First-principles data

gas-phase reaction RhHCl2 + H2 → RhH2Cl + HCl by collision-limit rate theory on PW6B95-D3(BJ)//ωB97X-D3(BJ) (remark: the same calculation in ωB97M-V missed its lab check on rates; no saddle was found, and the real rate may be far lower; one step's saddle wasn't found in DFT; the pair may lose H2 instead; needs a change of spin, so may be far slower) → singlet-channel upper bound on log₁₀[k_∞(100 °C)/(cm³ molecule⁻¹ s⁻¹)] -12.0, singlet-channel upper bound on log₁₀[k_∞(200 °C)/(cm³ molecule⁻¹ s⁻¹)] -11.3, singlet-channel upper bound on log₁₀[k_∞(300 °C)/(cm³ molecule⁻¹ s⁻¹)] -10.8, singlet-channel upper bound on log₁₀[k_∞(400 °C)/(cm³ molecule⁻¹ s⁻¹)] -10.5
ZrH2Cl2 + AlH3 → ZrH3Cl + AlH2Cl (gas-phase ligand exchange) by collision-limit rate theory on ωB97M-V//ωB97X-D3(BJ) (remark: not checked against measurements; no saddle was found, and the real rate may be far lower; the pair may be trapped as a complex) → decadic logarithm of an upper limit on the reaction rate constant in cm³ per molecule per second at 100 °C in the high-pressure limit -16.4, decadic logarithm of an upper limit on the reaction rate constant in cm³ per molecule per second at 200 °C in the high-pressure limit -14.8, decadic logarithm of an upper limit on the reaction rate constant in cm³ per molecule per second at 300 °C in the high-pressure limit -13.7, decadic logarithm of an upper limit on the reaction rate constant in cm³ per molecule per second at 400 °C in the high-pressure limit -12.9
TiH2Cl2 + AlH3 → TiH3Cl + AlH2Cl (gas-phase ligand exchange) by collision-limit rate theory on PBE0-D3(BJ)//ωB97X-D3(BJ) (remark: not checked against measurements; no saddle was found, and the real rate may be far lower; the pair may be trapped as a complex) → decadic logarithm of an upper limit on the reaction rate constant in cm³ per molecule per second at 100 °C in the high-pressure limit -15.5, decadic logarithm of an upper limit on the reaction rate constant in cm³ per molecule per second at 200 °C in the high-pressure limit -14.1, decadic logarithm of an upper limit on the reaction rate constant in cm³ per molecule per second at 300 °C in the high-pressure limit -13.1, decadic logarithm of an upper limit on the reaction rate constant in cm³ per molecule per second at 400 °C in the high-pressure limit -12.4
gas-phase ligand exchange Co(tmeda)Cl2 + Al(C2H5)3 → Co(tmeda)(C2H5)Cl + Al(C2H5)2Cl, tmeda: tetramethylethylenediamine by collision-limit rate theory on ωB97M-V//ωB97X-D3(BJ) (remark: not checked against measurements; no saddle was found, and the real rate may be far lower; a second search found a slower path, over a saddle) → decadic logarithm of an upper limit on the reaction rate constant in cm³ per molecule per second at 100 °C in the high-pressure limit -13.0, decadic logarithm of an upper limit on the reaction rate constant in cm³ per molecule per second at 200 °C in the high-pressure limit -12.1, decadic logarithm of an upper limit on the reaction rate constant in cm³ per molecule per second at 300 °C in the high-pressure limit -11.6, decadic logarithm of an upper limit on the reaction rate constant in cm³ per molecule per second at 400 °C in the high-pressure limit -11.2
the gas-phase protolysis ScCl3 + CH3CH2OH → Sc(CH3CH2O)Cl2 + HCl by collision-limit rate theory on PW6B95-D3(BJ)//ωB97X-D3(BJ) (remark: the same calculation in ωB97M-V missed its lab check on rates; no saddle was found, and the real rate may be far lower; the pair may be trapped as a complex) → decadic logarithm of an upper limit on the reaction rate constant in cm³ per molecule per second at 100 °C in the high-pressure limit -10.7, decadic logarithm of an upper limit on the reaction rate constant in cm³ per molecule per second at 200 °C in the high-pressure limit -10.5, decadic logarithm of an upper limit on the reaction rate constant in cm³ per molecule per second at 300 °C in the high-pressure limit -10.3, decadic logarithm of an upper limit on the reaction rate constant in cm³ per molecule per second at 400 °C in the high-pressure limit -10.2
protonolysis reaction InCl3 + (CH3)2NNH2 → In(CH3N(CH3)NH)Cl2 + HCl in the gas phase by collision-limit rate theory on r2SCAN-D4//ωB97X-D3(BJ) (remark: the same calculation in ωB97M-V missed its lab check on rates; no saddle was found, and the real rate may be far lower; the pair may be trapped as a complex) → decadic logarithm of an upper limit on the reaction rate constant in cm³ per molecule per second at 100 °C in the high-pressure limit -20.4, decadic logarithm of an upper limit on the reaction rate constant in cm³ per molecule per second at 200 °C in the high-pressure limit -18.3, decadic logarithm of an upper limit on the reaction rate constant in cm³ per molecule per second at 300 °C in the high-pressure limit -16.9, decadic logarithm of an upper limit on the reaction rate constant in cm³ per molecule per second at 400 °C in the high-pressure limit -15.9
Co(CH2CHCH2)(CO)3 + AlI3 → CoI(CO)3 + Al(CH2CHCH2)I2 (gas-phase ligand exchange) by collision-limit rate theory on ωB97M-V//ωB97X-D3(BJ) (remark: not checked against measurements; no saddle was found, and the real rate may be far lower; needs a change of spin, so may be far slower; another path, which needs no crossing of spins, may set the rate) → log₁₀ k_∞ at 100 °C (upper limit, triplet PES, k_∞ in cm³ molec⁻¹ s⁻¹) -9.7, log₁₀ k_∞ at 200 °C (upper limit, triplet PES, k_∞ in cm³ molec⁻¹ s⁻¹) -9.7, log₁₀ k_∞ at 300 °C (upper limit, triplet PES, k_∞ in cm³ molec⁻¹ s⁻¹) -9.6, log₁₀ k_∞ at 400 °C (upper limit, triplet PES, k_∞ in cm³ molec⁻¹ s⁻¹) -9.6
the gas-phase protolysis SnCl2 + (CH3)3CNH2 → Sn((CH3)3CNH)Cl + HCl by collision-limit rate theory on PW6B95-D3(BJ)//ωB97X-D3(BJ) (remark: the same calculation in ωB97M-V missed its lab check on rates; no saddle was found, and the real rate may be far lower) → decadic logarithm of an upper limit on the reaction rate constant in cm³ per molecule per second at 100 °C in the high-pressure limit -21.7, decadic logarithm of an upper limit on the reaction rate constant in cm³ per molecule per second at 200 °C in the high-pressure limit -19.5, decadic logarithm of an upper limit on the reaction rate constant in cm³ per molecule per second at 300 °C in the high-pressure limit -18.0, decadic logarithm of an upper limit on the reaction rate constant in cm³ per molecule per second at 400 °C in the high-pressure limit -17.0
gas-phase reaction Hf(NH2)2I2 + NH3 → Hf(NH2)3I + HI by collision-limit rate theory on PBE0-D3(BJ)//ωB97X-D3(BJ) (remark: the same calculation in ωB97M-V missed its lab check on rates; no saddle was found, and the real rate may be far lower; a second search found a slower path, over a saddle) → decadic logarithm of an upper limit on the reaction rate constant in cm³ per molecule per second at 100 °C in the high-pressure limit -21.2, decadic logarithm of an upper limit on the reaction rate constant in cm³ per molecule per second at 200 °C in the high-pressure limit -18.7, decadic logarithm of an upper limit on the reaction rate constant in cm³ per molecule per second at 300 °C in the high-pressure limit -16.9, decadic logarithm of an upper limit on the reaction rate constant in cm³ per molecule per second at 400 °C in the high-pressure limit -15.7
protolysis CoCl2 + CH3CH(CH3)OH → Co(CH3CH(CH3)O)Cl + HCl (gas phase) by collision-limit rate theory on r2SCAN-D4//ωB97X-D3(BJ) (remark: the same calculation in ωB97M-V missed its lab check on rates; no saddle was found, and the real rate may be far lower) → decadic logarithm of an upper limit on the reaction rate constant in cm³ per molecule per second at 100 °C in the high-pressure limit -15.9, decadic logarithm of an upper limit on the reaction rate constant in cm³ per molecule per second at 200 °C in the high-pressure limit -14.5, decadic logarithm of an upper limit on the reaction rate constant in cm³ per molecule per second at 300 °C in the high-pressure limit -13.7, decadic logarithm of an upper limit on the reaction rate constant in cm³ per molecule per second at 400 °C in the high-pressure limit -13.1
gas-phase reaction In(OH)2Cl + H2O → In(OH)3 + HCl by collision-limit rate theory on PBE0-D3(BJ)//ωB97X-D3(BJ) (remark: the same calculation in ωB97M-V missed its lab check on rates; no saddle was found, and the real rate may be far lower) → decadic logarithm of an upper limit on the reaction rate constant in cm³ per molecule per second at 100 °C in the high-pressure limit -22.2, decadic logarithm of an upper limit on the reaction rate constant in cm³ per molecule per second at 200 °C in the high-pressure limit -19.5, decadic logarithm of an upper limit on the reaction rate constant in cm³ per molecule per second at 300 °C in the high-pressure limit -17.7, decadic logarithm of an upper limit on the reaction rate constant in cm³ per molecule per second at 400 °C in the high-pressure limit -16.4
TiH2Br2 + SiH4 → TiH3Br + SiH3Br (gas-phase ligand exchange) by collision-limit rate theory on r2SCAN-D4//ωB97X-D3(BJ) (remark: not checked against measurements; no saddle was found, and the real rate may be far lower; the pair may lose H2 instead) → decadic logarithm of an upper limit on the reaction rate constant in cm³ per molecule per second at 100 °C in the high-pressure limit -27.7, decadic logarithm of an upper limit on the reaction rate constant in cm³ per molecule per second at 200 °C in the high-pressure limit -23.6, decadic logarithm of an upper limit on the reaction rate constant in cm³ per molecule per second at 300 °C in the high-pressure limit -21.0, decadic logarithm of an upper limit on the reaction rate constant in cm³ per molecule per second at 400 °C in the high-pressure limit -19.1
MoCl5 + Al(C2H5)3 → Mo(C2H5)Cl4 + Al(C2H5)2Cl (gas-phase ligand exchange) by collision theory for hard spheres 5 Å across (remark: not checked against measurements; no saddle was found, and the real rate may be far lower; one step's saddle wasn't found in DFT) → decadic logarithm of an upper limit on the reaction rate constant in cm³ per molecule per second at 100 °C in the high-pressure limit -9.6, decadic logarithm of an upper limit on the reaction rate constant in cm³ per molecule per second at 200 °C in the high-pressure limit -9.6, decadic logarithm of an upper limit on the reaction rate constant in cm³ per molecule per second at 300 °C in the high-pressure limit -9.5, decadic logarithm of an upper limit on the reaction rate constant in cm³ per molecule per second at 400 °C in the high-pressure limit -9.5
the gas-phase ligand exchange InHCl2 + BH3 → InH2Cl + BH2Cl by collision-limit rate theory on PBE0-D3(BJ)//ωB97X-D3(BJ) (remark: not checked against measurements; no saddle was found, and the real rate may be far lower) → decadic logarithm of an upper limit on the reaction rate constant in cm³ per molecule per second at 100 °C in the high-pressure limit -9.7, decadic logarithm of an upper limit on the reaction rate constant in cm³ per molecule per second at 200 °C in the high-pressure limit -9.5, decadic logarithm of an upper limit on the reaction rate constant in cm³ per molecule per second at 300 °C in the high-pressure limit -9.4, decadic logarithm of an upper limit on the reaction rate constant in cm³ per molecule per second at 400 °C in the high-pressure limit -9.4
Ta(CH3)4Cl + Al(CH3)3 → Ta(CH3)5 + Al(CH3)2Cl (gas-phase ligand exchange) by collision-limit rate theory on PW6B95-D3(BJ)//ωB97X-D3(BJ) (remark: not checked against measurements; no saddle was found, and the real rate may be far lower) → decadic logarithm of an upper limit on the reaction rate constant in cm³ per molecule per second at 100 °C in the high-pressure limit -11.8, decadic logarithm of an upper limit on the reaction rate constant in cm³ per molecule per second at 200 °C in the high-pressure limit -11.2, decadic logarithm of an upper limit on the reaction rate constant in cm³ per molecule per second at 300 °C in the high-pressure limit -10.8, decadic logarithm of an upper limit on the reaction rate constant in cm³ per molecule per second at 400 °C in the high-pressure limit -10.5
TiHCl3 + BH3 → TiH2Cl2 + BH2Cl (gas-phase ligand exchange) by collision-limit rate theory on PW6B95-D3(BJ)//ωB97X-D3(BJ) (remark: not checked against measurements; no saddle was found, and the real rate may be far lower; the pair may be trapped as a complex) → decadic logarithm of an upper limit on the reaction rate constant in cm³ per molecule per second at 100 °C in the high-pressure limit -21.8, decadic logarithm of an upper limit on the reaction rate constant in cm³ per molecule per second at 200 °C in the high-pressure limit -18.9, decadic logarithm of an upper limit on the reaction rate constant in cm³ per molecule per second at 300 °C in the high-pressure limit -17.0, decadic logarithm of an upper limit on the reaction rate constant in cm³ per molecule per second at 400 °C in the high-pressure limit -15.7
gas-phase reaction HfHF3 + H2 → HfH2F2 + HF by collision-limit rate theory on r2SCAN-D4//ωB97X-D3(BJ) (remark: the same calculation in ωB97M-V missed its lab check on rates; no saddle was found, and the real rate may be far lower) → decadic logarithm of an upper limit on the reaction rate constant in cm³ per molecule per second at 100 °C in the high-pressure limit -40.5, decadic logarithm of an upper limit on the reaction rate constant in cm³ per molecule per second at 200 °C in the high-pressure limit -33.6, decadic logarithm of an upper limit on the reaction rate constant in cm³ per molecule per second at 300 °C in the high-pressure limit -29.1, decadic logarithm of an upper limit on the reaction rate constant in cm³ per molecule per second at 400 °C in the high-pressure limit -26.0
protonolysis reaction RhCl(PF3)2 + (CH3)3CNH2 → Rh((CH3)3CNH)(PF3)2 + HCl in the gas phase by collision-limit rate theory on r2SCAN-D4//ωB97X-D3(BJ) (remark: the same calculation in ωB97M-V missed its lab check on rates; no saddle was found, and the real rate may be far lower; the pair may be trapped as a complex) → decadic logarithm of an upper limit on the reaction rate constant in cm³ per molecule per second at 100 °C in the high-pressure limit -19.0, decadic logarithm of an upper limit on the reaction rate constant in cm³ per molecule per second at 200 °C in the high-pressure limit -17.4, decadic logarithm of an upper limit on the reaction rate constant in cm³ per molecule per second at 300 °C in the high-pressure limit -16.3, decadic logarithm of an upper limit on the reaction rate constant in cm³ per molecule per second at 400 °C in the high-pressure limit -15.5
gas-phase reaction AlH2F + H2 → AlH3 + HF by collision-limit rate theory on r2SCAN-D4//ωB97X-D3(BJ) (remark: the same calculation in ωB97M-V missed its lab check on rates; no saddle was found, and the real rate may be far lower) → decadic logarithm of an upper limit on the reaction rate constant in cm³ per molecule per second at 100 °C in the high-pressure limit -34.6, decadic logarithm of an upper limit on the reaction rate constant in cm³ per molecule per second at 200 °C in the high-pressure limit -29.1, decadic logarithm of an upper limit on the reaction rate constant in cm³ per molecule per second at 300 °C in the high-pressure limit -25.5, decadic logarithm of an upper limit on the reaction rate constant in cm³ per molecule per second at 400 °C in the high-pressure limit -23.0
PH3 oxidative addition at Rh(Me-amd)(CO) forming RhH(Me-amd)(PH2)(CO) in the gas phase, Me-amd: N,N'-dimethylacetamidinate by collision theory for hard spheres 5 Å across (remark: not checked against measurements; no saddle was found, and the real rate may be far lower; may be far slower at low pressure) → decadic logarithm of an upper limit on the reaction rate constant in cm³ per molecule per second at 100 °C in the high-pressure limit -9.4, decadic logarithm of an upper limit on the reaction rate constant in cm³ per molecule per second at 200 °C in the high-pressure limit -9.3, decadic logarithm of an upper limit on the reaction rate constant in cm³ per molecule per second at 300 °C in the high-pressure limit -9.3, decadic logarithm of an upper limit on the reaction rate constant in cm³ per molecule per second at 400 °C in the high-pressure limit -9.3
the gas-phase ligand exchange HfHI3 + AlH3 → HfH2I2 + AlH2I by collision-limit rate theory on r2SCAN-D4//ωB97X-D3(BJ) (remark: not checked against measurements; no saddle was found, and the real rate may be far lower; the pair may be trapped as a complex) → decadic logarithm of an upper limit on the reaction rate constant in cm³ per molecule per second at 100 °C in the high-pressure limit -14.9, decadic logarithm of an upper limit on the reaction rate constant in cm³ per molecule per second at 200 °C in the high-pressure limit -13.4, decadic logarithm of an upper limit on the reaction rate constant in cm³ per molecule per second at 300 °C in the high-pressure limit -12.3, decadic logarithm of an upper limit on the reaction rate constant in cm³ per molecule per second at 400 °C in the high-pressure limit -11.6
HfHCl3 + BH3 → HfH2Cl2 + BH2Cl (gas-phase ligand exchange) by collision-limit rate theory on PW6B95-D3(BJ)//ωB97X-D3(BJ) (remark: not checked against measurements; no saddle was found, and the real rate may be far lower; the pair may be trapped as a complex) → decadic logarithm of an upper limit on the reaction rate constant in cm³ per molecule per second at 100 °C in the high-pressure limit -23.9, decadic logarithm of an upper limit on the reaction rate constant in cm³ per molecule per second at 200 °C in the high-pressure limit -20.6, decadic logarithm of an upper limit on the reaction rate constant in cm³ per molecule per second at 300 °C in the high-pressure limit -18.3, decadic logarithm of an upper limit on the reaction rate constant in cm³ per molecule per second at 400 °C in the high-pressure limit -16.8
GaH2(C2H5) + AlH3 → GaH3 + AlH2(C2H5) (gas-phase ligand exchange) by collision-limit rate theory on ωB97M-V//ωB97X-D3(BJ) (remark: not checked against measurements; no saddle was found, and the real rate may be far lower; the pair may be trapped as a complex) → decadic logarithm of an upper limit on the reaction rate constant in cm³ per molecule per second at 100 °C in the high-pressure limit -9.4, decadic logarithm of an upper limit on the reaction rate constant in cm³ per molecule per second at 200 °C in the high-pressure limit -9.3, decadic logarithm of an upper limit on the reaction rate constant in cm³ per molecule per second at 300 °C in the high-pressure limit -9.3, decadic logarithm of an upper limit on the reaction rate constant in cm³ per molecule per second at 400 °C in the high-pressure limit -9.3
the gas-phase ligand exchange ScBr3 + GeH4 → ScHBr2 + GeH3Br by collision-limit rate theory on PBE0-D3(BJ)//ωB97X-D3(BJ) (remark: not checked against measurements; no saddle was found, and the real rate may be far lower) → decadic logarithm of an upper limit on the reaction rate constant in cm³ per molecule per second at 100 °C in the high-pressure limit -28.8, decadic logarithm of an upper limit on the reaction rate constant in cm³ per molecule per second at 200 °C in the high-pressure limit -24.3, decadic logarithm of an upper limit on the reaction rate constant in cm³ per molecule per second at 300 °C in the high-pressure limit -21.3, decadic logarithm of an upper limit on the reaction rate constant in cm³ per molecule per second at 400 °C in the high-pressure limit -19.2
W(CH3)6 + AlCl3 → W(CH3)5Cl + Al(CH3)Cl2 (gas-phase ligand exchange) by collision theory for hard spheres 5 Å across (remark: not checked against measurements; no saddle was found, and the real rate may be far lower) → decadic logarithm of an upper limit on the reaction rate constant in cm³ per molecule per second at 100 °C in the high-pressure limit -9.6, decadic logarithm of an upper limit on the reaction rate constant in cm³ per molecule per second at 200 °C in the high-pressure limit -9.6, decadic logarithm of an upper limit on the reaction rate constant in cm³ per molecule per second at 300 °C in the high-pressure limit -9.5, decadic logarithm of an upper limit on the reaction rate constant in cm³ per molecule per second at 400 °C in the high-pressure limit -9.5
the gas-phase ligand exchange TiHF3 + BH3 → TiH2F2 + BH2F by collision-limit rate theory on PW6B95-D3(BJ)//ωB97X-D3(BJ) (remark: not checked against measurements; no saddle was found, and the real rate may be far lower; the pair may be trapped as a complex) → decadic logarithm of an upper limit on the reaction rate constant in cm³ per molecule per second at 100 °C in the high-pressure limit -17.3, decadic logarithm of an upper limit on the reaction rate constant in cm³ per molecule per second at 200 °C in the high-pressure limit -15.4, decadic logarithm of an upper limit on the reaction rate constant in cm³ per molecule per second at 300 °C in the high-pressure limit -14.1, decadic logarithm of an upper limit on the reaction rate constant in cm³ per molecule per second at 400 °C in the high-pressure limit -13.3
gas-phase reaction MoO(NH2)3Cl + NH3 → MoO(NH2)4 + HCl by collision-limit rate theory on r2SCAN-D4//ωB97X-D3(BJ) (remark: the same calculation in ωB97M-V missed its lab check on rates; no saddle was found, and the real rate may be far lower) → decadic logarithm of an upper limit on the reaction rate constant in cm³ per molecule per second at 100 °C in the high-pressure limit -23.0, decadic logarithm of an upper limit on the reaction rate constant in cm³ per molecule per second at 200 °C in the high-pressure limit -20.1, decadic logarithm of an upper limit on the reaction rate constant in cm³ per molecule per second at 300 °C in the high-pressure limit -18.1, decadic logarithm of an upper limit on the reaction rate constant in cm³ per molecule per second at 400 °C in the high-pressure limit -16.7
HfH2Cl2 + AlH3 → HfH3Cl + AlH2Cl (gas-phase ligand exchange) by collision-limit rate theory on ωB97M-V//ωB97X-D3(BJ) (remark: not checked against measurements; no saddle was found, and the real rate may be far lower; the pair may be trapped as a complex) → decadic logarithm of an upper limit on the reaction rate constant in cm³ per molecule per second at 100 °C in the high-pressure limit -16.5, decadic logarithm of an upper limit on the reaction rate constant in cm³ per molecule per second at 200 °C in the high-pressure limit -14.8, decadic logarithm of an upper limit on the reaction rate constant in cm³ per molecule per second at 300 °C in the high-pressure limit -13.7, decadic logarithm of an upper limit on the reaction rate constant in cm³ per molecule per second at 400 °C in the high-pressure limit -13.0
YCl3 + SiH(CH3)3 → YHCl2 + SiCl(CH3)3 (gas-phase ligand exchange) by collision-limit rate theory on r2SCAN-D4//ωB97X-D3(BJ) (remark: not checked against measurements; no saddle was found, and the real rate may be far lower) → decadic logarithm of an upper limit on the reaction rate constant in cm³ per molecule per second at 100 °C in the high-pressure limit -25.8, decadic logarithm of an upper limit on the reaction rate constant in cm³ per molecule per second at 200 °C in the high-pressure limit -22.1, decadic logarithm of an upper limit on the reaction rate constant in cm³ per molecule per second at 300 °C in the high-pressure limit -19.7, decadic logarithm of an upper limit on the reaction rate constant in cm³ per molecule per second at 400 °C in the high-pressure limit -18.0
the gas-phase ligand exchange Ti(CH3)F3 + Al(CH3)3 → Ti(CH3)2F2 + Al(CH3)2F by collision-limit rate theory on ωB97M-V//ωB97X-D3(BJ) (remark: not checked against measurements; no saddle was found, and the real rate may be far lower) → decadic logarithm of an upper limit on the reaction rate constant in cm³ per molecule per second at 100 °C in the high-pressure limit -9.7, decadic logarithm of an upper limit on the reaction rate constant in cm³ per molecule per second at 200 °C in the high-pressure limit -9.6, decadic logarithm of an upper limit on the reaction rate constant in cm³ per molecule per second at 300 °C in the high-pressure limit -9.5, decadic logarithm of an upper limit on the reaction rate constant in cm³ per molecule per second at 400 °C in the high-pressure limit -9.5
gas-phase reaction Sc(NH2)2Cl + NH3 → Sc(NH2)3 + HCl by collision-limit rate theory on PBE0-D3(BJ)//ωB97X-D3(BJ) (remark: the same calculation in ωB97M-V missed its lab check on rates; no saddle was found, and the real rate may be far lower; the pair may be trapped as a complex) → decadic logarithm of an upper limit on the reaction rate constant in cm³ per molecule per second at 100 °C in the high-pressure limit -27.2, decadic logarithm of an upper limit on the reaction rate constant in cm³ per molecule per second at 200 °C in the high-pressure limit -23.4, decadic logarithm of an upper limit on the reaction rate constant in cm³ per molecule per second at 300 °C in the high-pressure limit -20.9, decadic logarithm of an upper limit on the reaction rate constant in cm³ per molecule per second at 400 °C in the high-pressure limit -19.1
gas-phase reaction TiH3F + H2 → TiH4 + HF by collision-limit rate theory on r2SCAN-D4//ωB97X-D3(BJ) (remark: the same calculation in ωB97M-V missed its lab check on rates; no saddle was found, and the real rate may be far lower) → decadic logarithm of an upper limit on the reaction rate constant in cm³ per molecule per second at 100 °C in the high-pressure limit -43.8, decadic logarithm of an upper limit on the reaction rate constant in cm³ per molecule per second at 200 °C in the high-pressure limit -36.4, decadic logarithm of an upper limit on the reaction rate constant in cm³ per molecule per second at 300 °C in the high-pressure limit -31.5, decadic logarithm of an upper limit on the reaction rate constant in cm³ per molecule per second at 400 °C in the high-pressure limit -28.1